Task: estimate the HSE06 result for N on O's site in Ba4Ti3O10 (space group Fmm2) (site 8d at 0.24 0 0.27).
Answer: transition level above valence band (+1/0) 1.53 eV, transition level below conduction band (+1/0) 2.32 eV, transition level above valence band (0/-1) 1.71 eV and transition level below conduction band (0/-1) 2.13 eV